α-cristobalite SiO<sub>2</sub>(101) with 4.9 single Si-OH groups per nm², reaction O-H* + SiMe3(NC4H8) → O-SiMe3* + pyrrolidine (first ligand exchange), 1.63 nm² cell by r2SCAN+rVV10 -> TS distance between the H and N atoms that become bonded 1.02 Å, TS distance between the Si and O atoms that become bonded 2.23 Å, transition-state interatomic distance of the O–H bond broken in the reaction 2.09 Å, transition-state interatomic distance of the Si–N bond broken in the reaction 1.90 Å, lower bound on the magnitude of the imaginary frequency at the transition state 76 cm^-1
β-Si<sub>3</sub>N<sub>4</sub>(0001) surface with OH and NH densities of 6.0 and 6.0 nm⁻², respectively, reaction BuSH → SBu* + H* (by S-H scission, opening one of the surface's Si-N bonds; BuSH = butanethiol), 1.50 nm² cell by r2SCAN+rVV10 (remark: the slab has a lower form) -> H–N separation at the saddle point for the bond that forms 1.03 Å, S–Si separation at the saddle point for the bond that forms 2.99 Å, S–H separation at the saddle point for the bond that breaks 2.68 Å, N–Si separation at the saddle point for the bond that breaks 1.93 Å, lower bound on the magnitude of the imaginary vibrational frequency at the transition state 109 cm^-1